First-principles data

amorphous InGaZnO₄ with one O atom replaced by N, charge +1, as N bonded to an O, with O bonded to Zn at 1.91 Å, Ga at 2.12 Å, and N bonded to Ga at 1.89 Å, Zn at 2.01 Å, In at 2.21 Å by r2SCAN (remark: a learned potential made the glass) => O-N bond length 1.499 Å, highest harmonic wavenumber of the defect's atoms, with the host held 829 cm-1, Bader charge of that O -0.89 e, Bader charge of that N -0.88 e
ZnO(101̄0) (wurtzite, clean surface), N atom (in C2H6N; bonded to 2 C, and to Zn of the surface) of the adsorbed product of the step Hf(NMe2)4 → Hf(NMe2)3* + NMe2*, coverage 0.75 per nm² by HSE06 ΔSCF on r2SCAN+rVV10 geometries (remark: its lab check passed, but had no case like this; the product may have lower forms) => core-level N 1s binding energy (from the vacuum level of the adsorbate-free surface, calibrated to one measured line) 402.24 eV
Cl on O's site in amorphous In2O3, at an O site originally bonded to In at 2.09 Å, In at 2.14 Å, In at 2.21 Å, In at 2.27 Å by HSE06 (relaxed in HSE06) (remark: a learned potential made the glass; not checked against measurements; one site in one model; includes a lasting rearrangement of the glass; a lower form of another sort isn't counted) => transition level below conduction band (+1/-1) -0.84 eV
interstitial O at the Σ5 (310)[001] symmetric tilt grain boundary in θ-CuAl2, one solute atom per 0.91 nm² by r2SCAN (remark: not checked against measurements) => segregation energy from an interstitial site in bulk CuAl2 (negative if bound) (most stable site) -0.18 eV
interstitial H at the metastable form of the coincidence interface of Al3Sc(111) with N-terminated wurtzite AlN(000-1), one solute atom per 1.16 nm², matched at 4:13 surface cells, rotated by 13.9°, AlN strained by 3.2% and 3.2% by r2SCAN (remark: not checked against measurements; an idealized interface, with no sites tried inside the AlN; the clean interface may be only metastable; the conductor would break within itself first; the fracture surfaces are metastable) => free-surface segregation energy from an interstitial site in bulk Al3Sc (negative if bound) (solute on the Al3Sc fracture surface) -1.78 eV
tetragonal (P4mm) BaTiO₃(001) sandwiched between RuO₂-terminated SrRuO₃(001) electrodes under short-circuit conditions, 17 cation planes thick, ending in BaO, at -3% biaxial strain, cubic perovskite SrRuO3 strained to fit the film, abrupt single-domain model by spin-polarized r2SCAN+rVV10 on geometries relaxed without spin (remark: the same calculation in HSE06 missed its lab check; sensitive to the k-mesh; sensitive to spin; carriers spilled into the film in r2SCAN+rVV10, so barriers and fields reflect a pinned band edge, not the interface) => electron barrier (interface that the polarization points away from) 1.19 eV, electron barrier (interface that the polarization points toward) -0.01 eV, hole barrier (interface that the polarization points away from) 1.10 eV, hole barrier (interface that the polarization points toward) 2.30 eV
low-density non-crystalline SiO₂, reaction Si-O + H2O → Si-OH + H-O of one molecule with one Si-O bond, at one 1.61 Å bond picked as typical, with the attacked Si bonded to 4 O, and the leaving O to 2 Si at an angle of 146° to the bond by r2SCAN on r2SCAN+rVV10 geometries (remark: not checked against measurements; the glass is a bond-switching model) => energy of the molecule beside the bond before it reacts (relative to the free gas and the empty glass) -0.26 eV
bare Co(0001) surface, reaction HfCl4 → HfCl4* (between the inhibitors) at a full inhibitor layer of (dimethylamino)trimethylsilane (bound by SiMe3(NMe2) → SiC5H14N* + ½ H2; 2.0 per nm²), 1.47 nm² cell by optB88-vdW//r2SCAN+rVV10 (remark: not checked against measurements; the inhibitors move aside, over an unknown barrier) => reaction energy (from the separated reactants to the adsorbed products) -1.86 eV
a free-standing (010) film of 6 cation layers cut from monoclinic (P21/c) HfO2, with 1 HCl taken up on each face per 26 Å² cell by LDA on r2SCAN+rVV10 geometries (remark: not checked against measurements) => surface energy (mean of both faces, relative to the crystal and free HCl at 0 K) 0.7 J/m2, energy relative to the bulk monoclinic (P21/c) phase and free HCl at 0 K 197.8 meV per cation, energy change from the bare film (per HCl taken up, negative if favorable) -1.663 eV
H interstitial in an amorphous Ga-Zn mixed oxide (Ga:Zn = 5:1 by moles of metal), charge -1, with H bonded to Ga at 1.55 Å, and 2.37 Å from the nearest O by r2SCAN (remark: a learned potential made the glass; this method's wavenumbers just missed their lab check) => highest harmonic wavenumber of H 1990 cm-1, Bader charge of H -0.43 e
gaseous InOI, name: iodooxoindium by CCSD(T)//ωB97X-D3(BJ) (remark: not checked against measurements) => vertical ionization energy 9.38 eV, adiabatic ionization energy (the cation is rearranged) 7.84 eV, adiabatic electron affinity 2.05 eV
the Σ13 (320)[001] symmetric tilt grain boundary in fluorite NiSi2 by PBEsol (remark: not checked against measurements; the cut leaves faces that lie above the crystal's plain ones) => work of separation 2.10 J/m²
zinc-blende GaAs (F-43m), Li on Ga's site, charge -2, atom: Ga with 4 As at 2.40 to 2.48 Å, 4.0 Å from the defect by HSE06 ΔSCF on r2SCAN geometries (remark: such values missed their lab check, which had only other elements; one k-point can split like atoms by about 0.3 eV) => core-level Ga 2p binding-energy shift (relative to the perfect crystal) -0.56 eV
Ag in place of one Ir atom in the top plane of the stepped Ir(211) surface by RPBE on rescaled rev-vdW-DF2 geometries (remark: the same calculation in rev-vdW-DF2 missed its lab check on pure metals) => substitution energy (Ag taken from solid Ag, Ir returned to solid Ir) -0.39 eV, segregation energy (from the like site 4.6 Å deep, negative if this site is favored) -2.03 eV
(111)-oriented silicon passivated with one hydrogen atom on each topmost atom, ordered monolayer of the alkyne C6H10 (Si-H* + R-C≡CH → Si-CH=CHR*, R = butyl), 5.21 molecules per nm², 2 per cell by BEEF-vdW on rev-vdW-DF2 geometries (remark: this kind of calculation missed its lab check; such changes were mostly too negative) => change in work function on coating (the step in the vacuum level, with no band bending) -1.15 eV
the aqueous oxidation of the In-P bond of In(OH)2(H2O)-PH2 (a cluster model of InP) by H2O2, 3 further explicit waters, etchant at 1 mol/L, multistep oxidation by B3LYP-D4/C-PCM (remark: this method missed its lab check; the metal has fewer neighbors than in many solids, so may react far more easily than its film; the metal may hold too few waters; ωB97M-V's barriers on metals are below measured ones) => Gibbs energy rise at 25 °C (between the two points that set ωB97M-V's barrier) 98.0 kJ/mol